Simulation summary

Compound  Case  Functional  Remark  Result
amorphous InGaZnO_x (In/Ga/Zn molar ratio 4/2/3)  O atom (bonded to 1 In, 1 Ga and 2 Zn; to 1 In, 1 Ga and 1 Zn without the defect; 2.94 Å from the defect) at an O vacancy with one H 2.2 Å away (charge -1; as H on metal; the missing O was bonded to 2 In and 2 Ga; the metals nearest to the vacant site are In at 1.5 Å, Zn at 1.7 Å, In at 2.3 Å, Ga at 2.8 Å and Ga at 3.7 Å)  DFT (r2SCAN)  not checked against measurements; a learned potential made the glass; metals trap two of the electrons, and in HSE06 such forms are almost never as stable as charge +1; without the cell's charged background, about 0.2 eV higher per unit of positive charge; with the core hole its sign may differ  O 1s binding energy shift in the initial-state approximation, relative to the O mean in the pristine film 0.05 eV; defect-induced initial-state shift in the O 1s binding energy of the same atom 0.33 eV
the reaction SiCl3* → SiCl2* + Cl* on Ru/Si-terminated CsCl-type RuSi(110) precovered with 14.4 Si per nm²  0.97 nm² cell  r²SCAN+rVV10//rev-vdW-DF2  not checked against measurements; the surface itself rearranges  ΔE_r (each adsorbed species calculated separately) -0.04 eV